With r²SCAN, we obtain for migration of the P interstitial in sinoite (disilicon dinitride oxide) (path: the lowest for long-range travel along one line, charge +1) (remark: not checked against measurements) a minimum eigenvalue of ΔPij = Pij(saddle) − ⟨Pij(ground state)⟩, averaged over orientations, P being the elastic dipole tensor (positive for expansion) of -9.5 eV, a middle principal value of the elastic dipole difference between the transition state and the orientational average of the ground state, positive for expansion of 0.0 eV and a largest eigenvalue of ΔPij = Pij(saddle) − ⟨Pij(ground state)⟩ averaged over orientations (positive for lattice expansion) of 5.3 eV.